[r2SCAN+U] Rb2GaPuBr6 (space group P21/c): sizes of spin moments (with spin-orbit coupling, Pu) = 4.64 μB
[r2SCAN] NiPt4Al (space group Cmmm): sizes of spin moments (with spin-orbit coupling, Ni) = 0.86 μB, net spin moment (with spin-orbit coupling) = 1.20 μB per formula unit
[r2SCAN] Na3Th2PuN6 (space group C2/m): sizes of spin moments (with spin-orbit coupling, Pu) = 1.28 μB, net spin moment (with spin-orbit coupling) = 0.95 μB per formula unit
[r2SCAN] HfCoRuSn (space group F-43m): sizes of spin moments (with spin-orbit coupling, Co) = 1.42 μB, sizes of spin moments (with spin-orbit coupling, Ru) = 0.21 μB